Calculated properties

Q: What does PET-OMat-S (machine-learned potential) give for KLaSn2O6 (Amm2) (+2% biaxial strain in the (010) plane, other dimensions held)?
A: The energy difference ΔE with respect to the unstrained lattice is 10.41 meV per atom and the mean in-plane stress σ∥ (positive = tensile) is 5.532 GPa.

Q: What does MACE-MPA-0 (machine-learned potential) give for cubic manganese monogermanide (P213) (biaxial ε∥ = -1.5%, (001) plane)?
A: The energy difference ΔE with respect to the unstrained lattice is 4.987 meV per atom and the mean in-plane stress σ∥ (positive = tensile) is -4.056 GPa.

Task: estimate the hybrid DFT (HSE06) result for tetragonal Ca2O6ScV (I4/m) (biaxial ε∥ = -1%, (001) plane).
Answer: calculated bandgap energy 2.94 eV

Task: estimate the DFT (PBE) result for rhombohedral rubidium hexafluoroarsenate (R-3) (-2.4% [0001] uniaxial strain).
Answer: average volume per atom 17.8 Å³ per atom